Calculated properties

Compound & Space group & Method & Result \\
\hline
Pd3Be & Cmcm & r2SCAN meta-GGA & elastic constant (C44) 21.7 GPa; elastic constant (C55) 69.6 GPa; elastic constant (C66) 62.2 GPa \\
Al2 Cu4 La3 & No. 12 & r2SCAN meta-GGA & elastic constant (C44) 38.8 GPa; elastic constant (C55) 20.3 GPa; elastic constant (C66) 24.8 GPa; elastic constant (C15) -7.9 GPa; elastic constant (C25) -0.4 GPa; elastic constant (C35) -0.9 GPa \\
Ag1 Y1 Zn1 & No. 12 & r2SCAN meta-GGA & elastic constant (C44) 20.5 GPa; elastic constant (C55) 20.0 GPa; elastic constant (C66) 21.4 GPa; elastic constant (C15) 1.5 GPa; elastic constant (C25) 8.5 GPa; elastic constant (C35) 3.8 GPa \\
Al13 Fe4 & No. 12 & r2SCAN meta-GGA & elastic constant (C46) -12.5 GPa \\
elpasolite Cs$_{2}$KTbCl$_{6}$ & - & r²SCAN+rVV10 & elastic constant (C11) 52.4 GPa; elastic constant (C12) 5.4 GPa; elastic constant (C44) 4.5 GPa \\
Ga2 Rh1 Zn1 & No. 63 & r2SCAN meta-GGA & elastic constant (C44) 31.3 GPa; elastic constant (C55) 50.5 GPa; elastic constant (C66) 59.5 GPa \\
Rh1 Si3 Sm1 & No. 107 & r2SCAN meta-GGA & elastic constant (C11) 203 GPa; elastic constant (C12) 82.6 GPa; elastic constant (C13) 90.8 GPa; elastic constant (C33) 228 GPa; elastic constant (C44) 68.2 GPa; elastic constant (C66) 55.7 GPa \\
As4 Cr1 Ni3 & No. 10 & r2SCAN meta-GGA & elastic constant (C44) 45.0 GPa; elastic constant (C55) 69.4 GPa; elastic constant (C66) 76.0 GPa; elastic constant (C15) -0.8 GPa; elastic constant (C25) -1.9 GPa; elastic constant (C35) 1.5 GPa \\
As3 Bi1 Se6 & No. 11 & r²SCAN+rVV10 & elastic constant (C44) 5.4 GPa; elastic constant (C55) 11.3 GPa; elastic constant (C66) 29.0 GPa; elastic constant (C15) 8.3 GPa; elastic constant (C25) 5.2 GPa; elastic constant (C35) -4.9 GPa \\
C$_{8}$H$_{9}$NS & No. 14 & r²SCAN+rVV10 & elastic constant (C11) 18.5 GPa; elastic constant (C12) 6.9 GPa; elastic constant (C13) 11.0 GPa; elastic constant (C22) 15.7 GPa; elastic constant (C23) 11.2 GPa; elastic constant (C33) 28.6 GPa \\
C$_{14}$H$_{14}$CoN$_{2}$O$_{4}$ & No. 2 & r²SCAN+rVV10 & elastic constant (C45) -11.6 GPa; elastic constant (C46) -5.3 GPa; elastic constant (C56) 1.9 GPa \\
O1 P1 Y1 & No. 62 & r2SCAN meta-GGA & elastic constant (C11) 320 GPa; elastic constant (C12) 50.6 GPa; elastic constant (C13) 52.2 GPa; elastic constant (C22) 307 GPa; elastic constant (C23) 49.2 GPa; elastic constant (C33) 269 GPa \\